Calculated properties

PET-MAD corrected by r2SCAN, by classical dynamics run on AgSbO3 (Pnn2, No. 34), element: Ag, temperature: 600, vacancies: 0 finished: logarithm of the silver tracer diffusion coefficient D* (or its upper limit) in the pristine crystal at 600 K = -5.01 log₁₀ of cm²/s, base-10 logarithm of the silver ion conductivity (or its upper limit) in the pristine crystal at 600 K from molecular dynamics using a DFT-corrected interatomic potential = -0.21 S/cm, activation energy for Ag diffusion in the perfect crystal from MD with a DFT-corrected potential = 0.10 eV